* aqueous conversion of [Ni(C6H12NO4)(H2O)2]⁺ (octahedral, triplet, ligand bound by 2 alcohol OH, 1 amine N and 1 carboxyl O, protonated at coordinated alcohol O ×2) to [Ni(C6H12NO4)(H2O)3]⁺ (octahedral, triplet, ligand bound by 1 alcohol OH, 1 amine N and 1 carboxyl O, protonated at alcohol O and coordinated alcohol O), balanced by liquid water; ligand, in any protonation state: bicinate: ωB97M-V/SMD//B3LYP-D4 with no outer waters (remark: not checked against measurements) ΔG⦵ at 25 °C 11.0 kJ mol⁻¹
* aqueous conversion of [WO2(H2PO4)(OH)(H2O)2] (distorted octahedral, singlet, ligand bound by 1 phosphoryl O, protonated at phosphoryl O ×2) to [WO2(H3PO4)(OH)2(H2O)] (octahedral, singlet, ligand bound by 1 phosphoryl O, protonated at phosphoryl O ×3), balanced by liquid water; ligand, in any protonation state: phosphate: ωB97M-V/SMD//B3LYP-D4 with no outer waters (remark: not checked against measurements) ΔG⦵ at 25 °C 7.6 kJ mol⁻¹
* aqueous conversion of [Zr(O2)(H2O)6]²⁺ (distorted dodecahedral, singlet, ligand bound by 2 O) to [Zr(HO2)(OH)(H2O)5]²⁺ (dodecahedral, singlet, ligand bound by 1 O and 1 OH, protonated at coordinated O), balanced by liquid water; ligand, in any protonation state: peroxide: PBE0-D3(BJ)/SMD//B3LYP-D4 with no outer waters (remark: not checked against measurements) ΔG⦵ at 25 °C 9.0 kJ mol⁻¹
* aqueous conversion of [VO(O2)(OH)(H2O)3] (distorted pentagonal bipyramidal, singlet, ligand bound by 2 O) to [VO(HO2)(OH)2] (tetrahedral, singlet, ligand bound by 1 O, protonated at O), balanced by liquid water; ligand, in any protonation state: peroxide: LC-ωPBE-D3(BJ)/SMD//B3LYP-D4 with no outer waters (remark: not checked against measurements) ΔG⦵ at 25 °C -33.6 kJ mol⁻¹
* aqueous conversion of [GaCl2(OH)(H2O)2] (trigonal bipyramidal, singlet) to [GaCl2(OH)(H2O)] (tetrahedral, singlet), any H2O consumed or released counted as liquid water: ωB97M-V/SMD//B3LYP-D4 with no outer waters (remark: not checked against measurements) ΔG⦵ at 25 °C -7.1 kJ mol⁻¹
* the aqueous conversion of [TiO(C2H3O2)2(H2O)2] (distorted pentagonal bipyramidal, singlet, ligand bound by 4 carboxyl O) to [Ti(C2H3O2)(C2H4O2)(OH)3] (octahedral, singlet, ligand bound by 3 carboxyl O, protonated at carboxyl O), balanced by liquid water; ligand, in any protonation state: acetate: r2SCAN-D4/SMD//B3LYP-D4 with no outer waters (remark: not checked against measurements) ΔG⦵ at 25 °C 2.0 kJ mol⁻¹
* aqueous conversion of [Ba(NO3)(H2O)8]⁺ (distorted capped square antiprismatic, singlet, ligand bound by 1 O) to [Ba(NO3)(H2O)6]⁺ (dodecahedral, singlet, ligand bound by 2 O), balanced by liquid water; ligand, in any protonation state: nitrate: r2SCAN-D4/SMD//B3LYP-D4 with no outer waters (remark: not checked against measurements) ΔG⦵ at 25 °C -10.0 kJ mol⁻¹
* aqueous conversion of [VO(C2HO4)(OH)(H2O)2]⁺ (distorted octahedral, singlet, ligand bound by 2 carboxyl O, protonated at carboxyl O) to [VO(C2HO4)(OH)(H2O)3]⁺ (octahedral, singlet, ligand bound by 1 carboxyl O, protonated at carboxyl O), balanced by liquid water; ligand, in any protonation state: oxalate: LC-ωPBE-D3(BJ)/SMD//B3LYP-D4 with no outer waters (remark: not checked against measurements) ΔG⦵ at 25 °C 20.6 kJ mol⁻¹